Computed values

| compound | space group | functional | remark | result |
|---|---|---|---|---|
| manganese selenate | #63 | r2SCAN+U | - | one-dimensional rms displacement of Mn atoms at 0 K 0.047 angstrom; one-dimensional rms displacement of Se atoms at 0 K 0.037 angstrom; one-dimensional rms displacement of O atoms at 0 K 0.062 angstrom |
| Ga2GeSe | #122 | r2SCAN with spin–orbit coupling | The undoped crystal's own electrons and holes change the coefficient by 10 μV/K or more up to 10¹⁸ per cm³ at 900 K, and the second set's often at heavier doping and lower temperature too. Those values hang on the gap, and on giving electrons and holes the same relaxation time. r2SCAN usually makes a gap too narrow. HSE06 gives these bands a gap of 1.14 eV | thermopower S (undoped, T = 600 K) -479 μV/K; thermopower S (undoped, T = 900 K) -316 μV/K |